Computed values

At the r2SCAN with semicore states level, an In atom (bonded to 6 O at 2.10 to 2.27 Å) in non-crystalline In–Ga–Zn oxide with [In]:[Ga]:[Zn] = 2:2:1 (melt-quench model no. 7, without defects) (remark: such values missed their lab check, which had only other elements; a learned potential made the glass) shows a C_Q (e²qQ/h) of ¹¹⁵In of -213 MHz.